Computed values

We ran rev-vdW-DF2 on the band of the O-H stretch of OH bonded to Hf and Si (one mode per cell) at the reacting site before the step Hf-O-H* + ZnEt2 → Hf-O-ZnEt* + C2H6 (earlier: HfCl4 binds at O-H and loses Cl as HCl, then H2O replaces the grafted group's Cl with OH, releasing HCl (three times)) on α-cristobalite SiO2(101) with 4.9 single silanols per nm² (1.6 nm² cell) (remark: not checked against measurements) and found that its integrated IR absorption intensity per cell, polarised along the surface normal is 14 km/mol.